The band of the O-H stretch of weakly hydrogen-bonded OH bonded to Si (2 modes per cell) at the reacting site before the step O-HfCl3* + N2H4 → O-HfCl2(NHNH2)* + HCl (earlier: HfCl4 binds at O-H and loses Cl as HCl) on α-cristobalite SiO2(101) with 4.9 single silanols per nm² (1.6 nm² cell) was studied in r²SCAN+rVV10, where its mean length of the stretching bonds equals 0.963 Å, its Cartesian force constant between the bond's two atoms (along the bond) equals 49.1 eV/Å² and its hydrogen-bond length from H to Cl or O equals 2.54 Å. C on O's site next to interstitial Cu in alpha-Al2O3 (R-3c) (in its lowest form at each charge) was studied in r2SCAN (remark: not checked against measurements), where its lowest principal value of the elastic dipole (positive if it expands the crystal) (charge -1, Fermi level at the valence band top) equals 27.0 eV, its middle principal value of the elastic dipole (positive if it expands the crystal) (charge -1, Fermi level at the valence band top) equals 28.8 eV and its highest principal value of the elastic dipole (positive if it expands the crystal) (charge -1, Fermi level at the valence band top) equals 32.5 eV.